Calculations on an O atom (bonded to 2 In and 2 Zn at 2.03 to 2.20 Å) in amorphous In-Ga-Zn-O (In:Ga:Zn = 5:1:6) (defect-free, quenched sample 6) with DFT-r2SCAN (remark: such values missed their lab check; a learned potential made the glass) yield an oxygen-17 quadrupolar coupling C_Q of -1.07 MHz and an asymmetry parameter of the nuclear quadrupole interaction of 0.47.